First-principles data

Y$_{2}$MnPt$_{3}$Ge$_{4}$ in P$\bar{4}$m2; DFT (r2SCAN); d(log moment)/d(log volume): 0.62; hydrostatic bulk modulus: 128 GPa
Y$_{3}$Al in Pm$\bar{3}$m; DFT (r2SCAN); d(log moment)/d(log volume): 2.37; hydrostatic bulk modulus: 48.4 GPa
CrNi2Pt in I-4m2; DFT (r2SCAN); d(log moment)/d(log volume): 1.95; hydrostatic bulk modulus: 205 GPa
Zr3MnRu4 in P4/mmm; DFT (r2SCAN); d(log moment)/d(log volume): 0.61; hydrostatic bulk modulus: 187 GPa